DFT results

Compound & Space group & System & Theory & Remark & Result \\
\hline
SnSb & P4/mmm & uniaxial [110] strain of +0.75% & PET-OMAD-S (machine-learned potential) & without LO-TO splitting & highest phonon wavenumber at q = 0 (without LO–TO splitting) 122 cm⁻¹ \\
Li$_2$AgAl & Fm$\bar{3}$m & - & PBEsol & - & DOS within ~0.2 eV of E$_F$ 0.302 states/eV per atom; mean magnitude of the group velocity on the Fermi surface 10.48 10⁵ m/s; Voigt–Reuss–Hill shear modulus 20.63 GPa; E$_{VRH}$ 54.27 GPa; elastic stiffness c11 53.30 GPa; elastic stiffness c12 46.87 GPa \\
ordered In$_{0.5}$Ga$_{0.5}$AlO$_3$ & R3 & uniaxial [0001] strain of -1.2% & SevenNet-l3i5 (machine-learned potential) & - & E(ε) − E(0) 1.225 meV/atom; tension-positive uniaxial stress -3.234 GPa \\
Mn$_2$CoNi & Pmmm & under biaxial strain of +1.2% in the (010) plane & PBE & - & unit-cell edge length a 2.541 Å; lattice parameter b 3.512 Å; c-axis length 5.089 Å; density 8.317 g/cm3; average nearest-neighbor distance 2.502 Å; distance from cobalt to the closest atom in its first coordination shell 2.494 Å \\
Ba$_3$Ge & P6$_3$/mcm & - & PBE+D3(BJ) & - & DOS within ~0.2 eV of E$_F$ 1.601 states/eV per atom \\
ordered Sc$_{0.25}$Ga$_{0.25}$Al$_{0.5}$N & P$\bar{4}$2m & +1.6% (001) biaxial strain, out-of-plane dimension fixed & B3LYP & - & theoretical lowest direct bandgap 4.939 eV \\
ZrSnS$_2$Se$_2$ & - & two-dimensional crystal & WC & - & WF 6.01 eV \\
NaFeN & P63mc & +1% biaxial strain in the (10-10) plane & PET-OMat-S+D3(BJ) (machine-learned potential) & - & mean atomic volume 12.7 Å³ per atom \\